Computed values

With r2SCAN+rVV10, we obtain for Ba4AlBi4 in P42/nmc a heat of formation of -1.0 eV per atom. With r2SCAN meta-GGA, we obtain for V2W5 in C2/m, monoclinic a Fermi-level density of states of 0.42 per eV per atom.